{"compound": "amorphous hydrogenated silicon-rich nitride (SiN:H) with 13 atomic percent hydrogen (simulation cell Si52N56H16)", "system": "reaction Si-N + HCl → Si-Cl + H-N of one molecule with one Si-N bond, at one reaction site screened for a low transition-state energy, with a 1.78 Å bond, first shell of attacked Si: 3 N and 1 Si, of leaving N: 3 Si at 103° and 113° from that bond", "method": "transition-state theory on r²SCAN+rVV10", "remark": "not checked against measurements; the glass is a bond-switching model; the attacked bond doesn't fully break; no tunnelling or back reaction", "log10 of the attempt frequency in s⁻¹ at 900 °C, including the zero-point energy factor": 12.8}